crystal, case, method, remark, result
amorphous gallium-zinc oxide (2:1 Ga:Zn), "Ga atom (with a share of the trapped electrons; neighbours O at 1.85, 1.90 and 1.93 Å; nearest metal Ga at 2.53 Å; 3.07 Å from the defect) at an O vacancy holding one H (charge -1; as H on metal; the missing O was bonded to 2 Ga and 1 Zn; nearest metals Ga at 1.8 Å, Ga at 1.9 Å, Ga at 3.1 Å, Ga at 3.1 Å and Zn at 3.3 Å)", r2SCAN meta-GGA, such values missed their lab check; a learned potential made the glass; metals trap two of the electrons, nuclear quadrupole coupling constant C_Q of ⁷¹Ga 14.8 MHz; EFG asymmetry parameter η 0.58
amorphous Ga-Zn oxide (Ga:Zn = 5:1), "Ga atom (bonded to 5 O; 3.67 Å from the defect) at interstitial H (charge -1; as H on metal; nearest metals Ga at 1.6 Å, Ga at 2.1 Å, Ga at 2.5 Å, Ga at 3.0 Å and Ga at 3.7 Å)", HSE06 on r2SCAN geometries, such values missed their lab check; a learned potential made the glass; usually not the lowest form at this charge; includes a lasting rearrangement of the glass, nuclear quadrupole coupling constant C_Q of ⁷¹Ga -28.4 MHz
amorphous InGaZnO_x (In/Ga/Zn molar ratio 1/3/2), "Ga atom (bonded to 4 O at 1.81 to 1.90 Å), no defects, quench #6", HSE06 on r2SCAN geometries, such values missed their lab check; a learned potential made the glass, nuclear quadrupole coupling constant C_Q of ⁷¹Ga 23.4 MHz
amorphous Ga-Zn oxide (Ga:Zn = 1:2), "Ga atom (bonded to 5 O; 3.71 Å from the defect) at interstitial H (charge -1; as a hydroxyl; nearest metals Zn at 2.5 Å, Ga at 2.5 Å, Zn at 2.6 Å, Ga at 2.7 Å and Zn at 2.8 Å)", LAK on r2SCAN geometries, "such values missed their lab check; a learned potential made the glass; it may ionize in a larger cell; metals trap two of the electrons, and in HSE06 such forms are almost never as stable as charge +1; the sign means little, as η is near 1", nuclear quadrupole coupling constant C_Q of ⁷¹Ga 29.1 MHz
amorphous InGaZnO_x (In/Ga/Zn molar ratio 1/4/1), "Ga atom (bonded to 4 O; 2.61 Å from the defect) at interstitial H (charge -1; as H on metal; nearest metals Ga at 1.5 Å, Ga at 2.6 Å, Ga at 2.6 Å, In at 2.9 Å and Zn at 3.2 Å)", r2SCAN meta-GGA, such values missed their lab check; a learned potential made the glass; usually not the lowest form at this charge; includes a lasting rearrangement of the glass, nuclear quadrupole coupling constant C_Q of ⁷¹Ga 14.6 MHz; EFG asymmetry parameter η 0.55
amorphous indium-gallium oxide (1:5 In:Ga), "Ga atom (neighbours O at 1.81, 1.82, 1.89 and 1.95 Å; nearest metal In at 3.16 Å; 2.56 Å from the defect) at interstitial H (charge +1; as a hydroxyl; nearest metals Ga at 2.4 Å, Ga at 2.5 Å, Ga at 2.6 Å, In at 2.8 Å and Ga at 2.8 Å)", r2SCAN meta-GGA, such values missed their lab check; a learned potential made the glass, nuclear quadrupole coupling constant C_Q of ⁷¹Ga -26.5 MHz; EFG asymmetry parameter η 0.76
amorphous Ga2O3, "Ga atom (bonded to 6 O; 3.90 Å from the defect) at interstitial H (charge -1; as H on metal; nearest metals Ga at 1.5 Å, Ga at 2.6 Å, Ga at 2.6 Å, Ga at 2.7 Å and Ga at 3.4 Å)", HSE06 on r2SCAN geometries, such values missed their lab check; a learned potential made the glass; usually not the lowest form at this charge, nuclear quadrupole coupling constant C_Q of ⁷¹Ga 9.4 MHz
amorphous indium-gallium oxide (1:1 In:Ga), "Ga atom (neighbours O at 1.85, 1.86, 1.94 and 2.05 Å; H at 1.80 Å; nearest metal Ga at 2.91 Å; 1.6 Å from the defect) at an O vacancy holding one H (charge +1; as H on metal; the missing O was bonded to 1 In and 2 Ga; nearest metals Ga at 1.6 Å, In at 2.1 Å, Ga at 2.1 Å, In at 3.5 Å and Ga at 3.7 Å)", r2SCAN meta-GGA, such values missed their lab check; a learned potential made the glass, nuclear quadrupole coupling constant C_Q of ⁷¹Ga -14.7 MHz; EFG asymmetry parameter η 0.70
amorphous indium-gallium oxide (1:2 In:Ga), "Ga atom (bonded to 4 O; 3.40 Å from the defect) at interstitial H (charge -1; as H on metal; nearest metals Ga at 1.7 Å, In at 2.1 Å, Ga at 2.5 Å, Ga at 3.1 Å and Ga at 3.4 Å)", r2SCAN meta-GGA, such values missed their lab check; a learned potential made the glass; usually not the lowest form at this charge, nuclear quadrupole coupling constant C_Q of ⁷¹Ga 16.2 MHz; EFG asymmetry parameter η 0.40
amorphous InGaZnO_x (In/Ga/Zn molar ratio 3/2/1), "Ga atom (bonded to 4 O; 3.71 Å from the defect) at interstitial H (charge +1; as a hydroxyl; nearest metals Zn at 2.4 Å, In at 2.6 Å, Zn at 2.8 Å, Ga at 3.2 Å and Ga at 3.4 Å)", HSE06 on r2SCAN geometries, such values missed their lab check; a learned potential made the glass, nuclear quadrupole coupling constant C_Q of ⁷¹Ga 24.1 MHz
amorphous InGaZnO_x (In/Ga/Zn molar ratio 1/2/1), "Ga atom (bonded to 4 O; 3.75 Å from the defect) at an O vacancy (charge 0; the missing O was bonded to 1 In and 2 Ga; nearest metals Ga at 1.6 Å, In at 1.9 Å, Ga at 2.4 Å, Zn at 2.8 Å and In at 3.6 Å)", r2SCAN meta-GGA, such values missed their lab check; a learned potential made the glass, nuclear quadrupole coupling constant C_Q of ⁷¹Ga 18.0 MHz; EFG asymmetry parameter η 0.34
amorphous Ga-Zn oxide (Ga:Zn = 1:1), "Ga atom (neighbours O at 1.83, 1.85, 1.86 and 1.98 Å; nearest metal Zn at 3.01 Å; 3.7 Å from the defect) at interstitial H (charge +1; as a hydroxyl; nearest metals Ga at 2.4 Å, Zn at 2.4 Å, Ga at 3.0 Å, Zn at 3.1 Å and Zn at 3.5 Å)", LAK on r2SCAN geometries, such values missed their lab check; a learned potential made the glass, nuclear quadrupole coupling constant C_Q of ⁷¹Ga 22.5 MHz; EFG asymmetry parameter η 0.65
amorphous InGaZnO_x (In/Ga/Zn molar ratio 2/3/1), "Ga atom (neighbours O at 1.89, 1.92, 1.96 and 2.01 Å; H at 1.67 Å; nearest metal In at 3.13 Å; 1.67 Å from the defect) at interstitial H (charge -1; as H on metal; nearest metals Ga at 1.7 Å, In at 1.9 Å, Ga at 2.8 Å, Ga at 3.0 Å and Ga at 3.0 Å)", r2SCAN meta-GGA, such values missed their lab check; a learned potential made the glass; usually not the lowest form at this charge, nuclear quadrupole coupling constant C_Q of ⁷¹Ga -21.4 MHz; EFG asymmetry parameter η 0.36